Computed values

When an N atom (bonded to N, and to Hf of the surface) of intact adsorbed N2 on pristine (001) facet of m-HfO$_2$ (coverage 0.95 × 10¹⁴ cm⁻²) is calculated with r²SCAN on r²SCAN+rVV10 geometries (remark: the surface is metastable, as it has a lower form; less sure, as electrons probably drifted into a level that the hole pulls down), the Bader charge of N with the core hole (hole charge included) is -0.69 e and the screening electrons gained by the adsorbate with the core hole (Bader count, which overstates charge transfer) is 0.54. We ran DFT-r2SCAN on a Ga atom (with a share of the trapped electrons; neighbours O at 1.90, 1.92 and 1.93 Å; nearest metal Ga at 2.42 Å; 1.56 Å from the defect) at an O vacancy with one H 2.1 Å away (charge -1; as H on metal; the missing O was bonded to 3 Ga; the metals nearest to the vacant site are Ga at 1.4 Å, Ga at 1.6 Å, Ga at 2.2 Å, Ga at 3.2 Å and Ga at 3.6 Å) in a-Ga$_2$O$_3$ (remark: not checked against measurements; a learned potential made the glass; metals trap two of the electrons; without the cell's charged background, about 0.2 eV higher per unit of positive charge; with the core hole its sign may differ) and found that its initial-state Ga 1s core-level binding energy shift relative to the Ga average in the defect-free film is -0.05 eV and its Ga 1s binding energy shift without final-state effects, relative to the same atom in the absence of the defect is 0.06 eV. When scandium trialuminide (Pm$\bar{3}$m) (L1₂, equal biaxial tensile strain within (110), zero stress normal to the plane) is calculated with RPBE, the in-plane Cauchy stress (σ$_1$ + σ$_2$)/2 under 12% biaxial strain is 12.3 GPa. When a Ga atom (bonded to 4 O; to 5 O without the defect; 2.22 Å from the defect) at an O vacancy (charge +2; the missing O was bonded to 1 In and 2 Ga; nearest metals Ga at 2.2 Å, Ga at 2.3 Å, In at 2.5 Å, Ga at 2.8 Å and Ga at 3.6 Å) in In-Ga-O in the amorphous phase (In:Ga at. ratio 1:1) is calculated with HSE06 on r²SCAN geometries (remark: such values missed their lab check; a learned potential made the glass), the nuclear quadrupole coupling constant C_Q of ⁷¹Ga is -31.3 MHz. We ran DFT-r2SCAN on a Be–As defect pair (Be$_{i}$–As$_{N}$) in wurtzite gallium(III) nitride (P6$_3$mc) (charge +2, Cs symmetry, local vibrational mode: the 6th highest of 7, in a phonon gap) (remark: its lab check passed, but had no case like this) and found that its harmonic frequency is 426 cm-1 and its harmonic vibrational frequency with one ¹⁴N atom 1.71 Å from the defect's Be replaced by ¹⁵N is 421 cm-1. When the reaction Rh(acac)* + O* → Rh* + CH3C(O)2CHC(CH3)O* on Rh(100) (acac: acetylacetonate) is calculated with optB88-vdW//rev-vdW-DF2 (remark: this method puts whole depositions too far uphill), the reaction energy with each species adsorbed separately is 0.63 eV. We ran r²SCAN+rVV10 on the reaction P-O + CH3OH → P-OCH3 + H-O of one molecule with one P-O bond in borophosphosilicate glass (BPSG) with 3 B and 2 P atoms per 14 Si atoms (Si$_{28}$B$_6$P$_4$O$_{75}$ cell) (one reaction site chosen for a low transition state: 1.58 Å bond, attacked P 4-fold coordinated by O, leaving O linked to 1 P and 1 Si at 137° from the bond) (remark: the glass is a bond-switching model; other bonds change too; the highest of 2 saddles; the H passes by way of another atom; rough, as the saddle's unstable mode wasn't resolved; a higher saddle may lie on the way) and found that its zero-point energy (ZPE) contribution to the transition state energy, referenced to the isolated molecule and the empty glass is 0.05 eV. When SiH$_3$N(CH$_3$)$_2$* → SiH$_2$N(CH$_3$)$_2$* + H* on Ni/Si-terminated NiSi(111) with 3.5 preadsorbed N(CH$_3$)$_2$ per nm² (supercell area of 1.16 nm²) is calculated with r²SCAN+rVV10//rev-vdW-DF2 (remark: the same calculation in rev-vdW-DF2 missed its lab check on clean surfaces' barriers; the barrier may be far too high, as the path may not begin at the reactant's lowest pose; getting through the layer probably has a higher barrier), the transition-state energy relative to the gas-phase reactant is -0.19 eV. We ran HSE06 + one-dimensional multiphonon theory on a Ni dopant on a La site (NiLa) in hexagonal lanthanum(III) oxide (total magnetization (μB): 2 for q = -1, 1 for q = -2, metastable minimum for q = -2) (remark: it has rearranged away from the named sites; one vibration describes it poorly; such values missed their lab check badly, and real capture can be far faster) and found that its direct nonradiative multiphonon electron capture cross section at T = 300 K, initial charge state -1 is 4.2e-15 cm², its direct nonradiative multiphonon electron capture cross section at T = 150 K, initial charge state -1 is 2.1e-15 cm², its direct nonradiative multiphonon electron capture cross section at T = 450 K, initial charge state -1 is 5.1e-15 cm², its nonradiative electron capture coefficient at 300 K, direct multiphonon emission, for a center initially in charge state -1 is 4.8e-08 cm³/s and its activation energy of the electron capture cross-section near 300 K, charge state -1 is 0.02 eV. When the band of the symmetric C-H stretch of CH3 bonded to three Ru (one mode per cell) at the reacting site after the step NMe2* → NMe* + CH3* (earlier: NMe2 is adsorbed alone) on pristine Ru(0001) (1.0 nm² surface cell) is calculated with DFT-PBEsol (remark: the product may have lower forms), the average bond length for the stretching mode is 1.134 Å. We ran r²SCAN+rVV10//rev-vdW-DF2 on SiH$_4$ adsorbed on Si-terminated IrSi(011) (axes b < a < c) carrying 7.6 preadsorbed Si per nm² (supercell area of 1.57 nm²) (remark: the same calculation in rev-vdW-DF2 missed its lab check on clean surfaces) and found that its E$_{ads}$ (negative if bound) is -0.33 eV. We ran r²SCAN+rVV10 on the band of the antisymmetric deformation of CH3 bonded to O (mixed with the umbrella of CH3 bonded to O; 4 modes per cell) at the reacting site after the step O-H* + SiPh(OMe)3 → O-SiPh(OMe)2* + MeOH on hydroxylated (0001) surface of α-Al$_2$O$_3$ at a bridging OH coverage of 15.3 nm⁻² (1.4 nm² surface cell) (remark: such values missed their lab check in r2SCAN+rVV10; the product may have lower forms) and found that its minimum harmonic wavenumber among the band's modes is 1478 cm-1 and its harmonic wave number of the uppermost mode in the band is 1494 cm-1. We ran r²SCAN+rVV10 on the band of the bend of OH bonded to Hf and Si (mixed with the Si-O stretch of OH bonded to Si; bend of OH bonded to Si; the higher in wavenumber of 2 such; 2 modes per cell) at the reacting site before the step Hf-O-H* + ZrCl4 → Hf-O-ZrCl3* + HCl (earlier: HfCl4 binds at O-H and loses Cl as HCl, then H2O replaces the grafted group's Cl with OH, releasing HCl (three times)) on α-cristobalite SiO$_2$(101) slab bearing 4.9 single silanols (≡Si-OH) per square nanometer of surface (1.6 nm² surface cell) (remark: not checked against measurements) and found that its per-cell infrared absorption intensity for light polarized normal to the surface is 34 km/mol. When the reaction RuCp2 → Ru(C5H5)* + C5H5* (dissociative adsorption) on pristine Mo(110) surface (1.12 nm² supercell) is calculated with RPBE//r²SCAN+rVV10 (remark: not checked against measurements), the reaction energy at the most stable site found, from separated reactants to product is -2.03 eV. We ran r²SCAN+rVV10 on the band of the skeletal bend at CH bonded to two C and Ru (mixed with the bend of CH bonded to two C and Ir; skeletal bend at Ru bonded to five C and three Ir; the higher in wavenumber of 2 such; 2 modes per cell) at the reacting site after the step RuCp2 → Ru(C5H5)* + C5H5* on bare Ir(111) (1.0 nm² cell) (remark: the product may have lower forms) and found that its relative weight of the specified vibration in the band is 39 %. We ran DFT-r2SCAN on brittle cleavage along a (111) sheet of As solutes occupying Si lattice sites in silicon (Fd$\bar{3}$m) (As coverage 3.9 atoms nm⁻² or 1 per 2 primitive 1×1 cells, no net cell charge, cleavage through a 2.36 Å interlayer gap, As on the relaxed free surface after separation) (remark: may depend on the slab's thickness; may be a surface state) and found that its vacuum-referenced binding energy of the highest occupied state of the As-bearing face is 5.16 eV.